Calculated properties

## ruthenium incorporated on the aluminum sublattice at the Σ5 (210) symmetric tilt grain boundary about [001] in CsCl-type RuAl, segregant areal density 2.51 nm^-2
GGA-PBEsol results
remark: the functionals differ on the solute's moment
Ru solute magnetic moment: 0.00 μ_B